First-principles data

With PBE0-D3(BJ)//ωB97X-D3(BJ), we obtain for the gas-phase dissociative ionization e⁻ + RhCp(CO)(thf) → RhCp(CO) + THF⁺ + 2 e⁻ (thf: tetrahydrofuran) (remark: not checked against measurements; a ground state's spin is unsure) a reaction threshold energy from thermochemistry at 0 K of 10.01 eV.
With PBE0-D3(BJ)//ωB97X-D3(BJ), we obtain for the gas-phase dissociative electron attachment e⁻ + Mn(OH)(hfac) → Mn(OH) + hfac⁻ (hfac: hexafluoroacetylacetonato) (remark: not checked against measurements) a reaction threshold energy from thermochemistry at 0 K of 0.62 eV.
With CCSD(T)//ωB97X-D3(BJ), we obtain for the gas-phase dissociative electron attachment e⁻ + Ru(allyl)Cl(CO) → Ru(allyl)(CO) + Cl⁻ (remark: not checked against measurements; some of this molecule's thresholds have a large triples correction) a reaction threshold energy from thermochemistry at 0 K of 0.59 eV.
With B2GP-PLYP-D3(BJ)//ωB97X-D3(BJ), we obtain for the gas-phase dissociative ionization e⁻ + VHEt3 → VHEt2 + C2H5⁺ + 2 e⁻ (remark: not checked against measurements) a reaction threshold energy from thermochemistry at 0 K of 10.03 eV.
With ωB97M-V//ωB97X-D3(BJ), we obtain for the gas-phase dissociative ionization e⁻ + CoCp(CO)(NCMe) → Co(CO)(NCMe)⁺ + Cp + 2 e⁻ (NCMe: acetonitrile) (remark: not checked against measurements; a ground state's spin is unsure) a reaction threshold energy from thermochemistry at 0 K of 8.18 eV.
Calculations on the gas-phase dissociative electron attachment e⁻ + TeH(NHtBu) → Te(NHtBu)⁻ + H with B2GP-PLYP-D3(BJ)//ωB97X-D3(BJ) (remark: not checked against measurements) yield a reaction threshold energy from thermochemistry at 0 K of 0.92 eV.
Calculations on the gas-phase dissociative electron attachment e⁻ + Ta(NtBu)(NH2) → Ta(NtBu) + NH2⁻ with CCSD(T)//ωB97X-D3(BJ) (remark: not checked against measurements; spin-contaminated) yield a reaction threshold energy from thermochemistry at 0 K of 3.37 eV.
Calculations on the gas-phase dissociative electron attachment e⁻ + Co(CO)2(NO)(SMe2) → Co(CO)2(SMe2)⁻ + NO with B2GP-PLYP-D3(BJ)//ωB97X-D3(BJ) (remark: not checked against measurements; the double hybrid and the other functionals disagree) yield a reaction threshold energy from thermochemistry at 0 K of -2.47 eV.
Calculations on the gas-phase ion-pair formation e⁻ + SnCl2(NMe2) → SnCl2⁻ + NMe2⁺ (rearranged) + e⁻ with CCSD(T)//ωB97X-D3(BJ) (remark: not checked against measurements) yield a reaction threshold energy from thermochemistry at 0 K of 5.20 eV.
With CCSD(T)//ωB97X-D3(BJ), we obtain for the gas-phase dissociative electron attachment e⁻ + MoCpCl(CO) → MoCl(CO)⁻ + Cp (remark: not checked against measurements; some of this molecule's thresholds have a large triples correction) a reaction threshold energy from thermochemistry at 0 K of 2.50 eV.
With B2GP-PLYP-D3(BJ)//ωB97X-D3(BJ), we obtain for the gas-phase dissociative ionization e⁻ + Sc(OH)(OEt)2 → Sc(OEt)2⁺ + OH + 2 e⁻ (remark: not checked against measurements) a reaction threshold energy from thermochemistry at 0 K of 11.01 eV.
With B2GP-PLYP-D3(BJ)//ωB97X-D3(BJ), we obtain for the gas-phase dissociative ionization e⁻ + SnMe(NMe2) → SnMe + NMe2⁺ (rearranged) + 2 e⁻ (remark: not checked against measurements) a reaction threshold energy from thermochemistry at 0 K of 8.52 eV.
With B2GP-PLYP-D3(BJ)//ωB97X-D3(BJ), we obtain for the gas-phase ion-pair formation e⁻ + Pd(NH2)(acac) → Pd(NH2)⁺ + acac⁻ + e⁻ (acac: acetylacetonato) (remark: not checked against measurements) a reaction threshold energy from thermochemistry at 0 K of 8.09 eV.
Calculations on the formation of the LaCl2(CO)⁺/Cl⁻ ion pair in electron collisions with free LaCl3(CO) molecules with ωB97M-V//ωB97X-D3(BJ) (remark: not checked against measurements) yield a reaction threshold energy from thermochemistry at 0 K of 7.60 eV.
With B2GP-PLYP-D3(BJ)//ωB97X-D3(BJ), we obtain for the gas-phase dissociative electron attachment e⁻ + P(NEt2)2(OH) → P(NEt2)2 + OH⁻ (remark: not checked against measurements) a reaction threshold energy from thermochemistry at 0 K of 2.32 eV.
Calculations on the gas-phase electron-impact dissociative ionization e + Cr(CO)5(PH3) → Cr(CO)4(PH3)⁺ + CO + 2e with r2SCAN-D4//ωB97X-D3(BJ) (remark: not checked against measurements; the double hybrid and the other functionals disagree; a ground state's spin is unsure) yield a reaction threshold energy from thermochemistry at 0 K of 9.69 eV.
Calculations on the gas-phase dissociative electron attachment e⁻ + MoO2(NH2)(iPr-amd) → MoO2(NH2)⁻ + iPr-amd (iPr-amd: N,N'-diisopropylacetamidinato) with PBE0-D3(BJ)//ωB97X-D3(BJ) (remark: not checked against measurements) yield a reaction threshold energy from thermochemistry at 0 K of 2.29 eV.
Calculations on the gas-phase dissociative ionization e⁻ + Sc(iPr)Cl2 → Sc(iPr)Cl + Cl⁺ + 2 e⁻ with ωB97M-V//ωB97X-D3(BJ) (remark: not checked against measurements) yield a reaction threshold energy from thermochemistry at 0 K of 18.34 eV.
Calculations on the gas-phase dissociative electron attachment e⁻ + B(iPr)3 → B(iPr)2⁻ + iPr with r2SCAN-D4//ωB97X-D3(BJ) (remark: not checked against measurements) yield a reaction threshold energy from thermochemistry at 0 K of 3.59 eV.
With ωB97M-V//ωB97X-D3(BJ), we obtain for the gas-phase ion-pair formation e⁻ + Sb(SiMe3)Cl2 → SbCl2⁻ + SiMe3⁺ + e⁻ (remark: not checked against measurements; a ground state's spin is unsure) a reaction threshold energy from thermochemistry at 0 K of 6.77 eV.
Calculations on the gas-phase dissociative electron attachment e⁻ + CoCp(C4H6) → CoCp⁻ + 1,3-C4H6 (ligand: butadiene) with ωB97M-V//ωB97X-D3(BJ) (remark: not checked against measurements; a structure keeps a stray imaginary mode) yield a reaction threshold energy from thermochemistry at 0 K of 1.50 eV.
With CCSD(T)//ωB97X-D3(BJ), we obtain for the gas-phase dissociative ionization e⁻ + NiCp(OH) → NiCp⁺ + OH + 2 e⁻ (remark: not checked against measurements) a reaction threshold energy from thermochemistry at 0 K of 11.03 eV.
Calculations on the gas-phase dissociative electron attachment e⁻ + AsH2(hmds) → AsH(hmds) + H⁻ (hmds: bis(trimethylsilyl)amido) with r2SCAN-D4//ωB97X-D3(BJ) (remark: not checked against measurements) yield a reaction threshold energy from thermochemistry at 0 K of 2.06 eV.
With B2GP-PLYP-D3(BJ)//ωB97X-D3(BJ), we obtain for the gas-phase dissociative ionization e⁻ + Ti(OMe)4(OMe2) → Ti(OMe)4⁺ + Me2O + 2 e⁻ (remark: not checked against measurements) a reaction threshold energy from thermochemistry at 0 K of 9.21 eV.
Calculations on the electron-attachment-induced cleavage of vapor-phase SnCl3(OSiH3) into neutral SnCl2(OSiH3) and the atomic chlorine anion with CCSD(T)//ωB97X-D3(BJ) (remark: not checked against measurements) yield a reaction threshold energy from thermochemistry at 0 K of 0.12 eV.
With ωB97M-V//ωB97X-D3(BJ), we obtain for the gas-phase dissociative ionization e⁻ + SnCl(NMe2)2 → SnCl(NMe2) + NMe2⁺ (rearranged) + 2 e⁻ (remark: not checked against measurements) a reaction threshold energy from thermochemistry at 0 K of 6.40 eV.
Calculations on the gas-phase dissociative ionization e⁻ + Zr(NHtBu)(OMe)3 → Zr(OMe)3 + NHtBu⁺ (rearranged) + 2 e⁻ with ωB97M-V//ωB97X-D3(BJ) (remark: not checked against measurements) yield a reaction threshold energy from thermochemistry at 0 K of 8.93 eV.
Calculations on the gas-phase dissociative ionization e⁻ + Cu(nacnac)(PF3) → Cu(nacnac) + PF3⁺ + 2 e⁻ (nacnac: N,N'-dimethyl-2,4-pentanediiminato) with r2SCAN-D4//ωB97X-D3(BJ) (remark: not checked against measurements) yield a reaction threshold energy from thermochemistry at 0 K of 12.64 eV.
With B2GP-PLYP-D3(BJ)//ωB97X-D3(BJ), we obtain for the gas-phase dissociative electron attachment e⁻ + Hf(NMe2)3(NSi2H6) → Hf(NMe2)2(NSi2H6) + NMe2⁻ (remark: not checked against measurements) a reaction threshold energy from thermochemistry at 0 K of 3.78 eV.
Calculations on the gas-phase dissociative electron attachment e⁻ + Te(NHMe)(NEtMe) → Te(NHMe)⁻ + NEtMe with r2SCAN-D4//ωB97X-D3(BJ) (remark: not checked against measurements) yield a reaction threshold energy from thermochemistry at 0 K of 0.03 eV.
With r2SCAN-D4//ωB97X-D3(BJ), we obtain for the gas-phase dissociative electron attachment e⁻ + V(OH)(OEt)3 → V(OH)(OEt)2⁻ + OEt (remark: not checked against measurements; a structure keeps a stray imaginary mode) a reaction threshold energy from thermochemistry at 0 K of 3.04 eV.
Calculations on the gas-phase dissociative electron attachment e⁻ + MgCp(iPr) → Mg(iPr)⁻ + Cp with B2GP-PLYP-D3(BJ)//ωB97X-D3(BJ) (remark: not checked against measurements) yield a reaction threshold energy from thermochemistry at 0 K of 2.76 eV.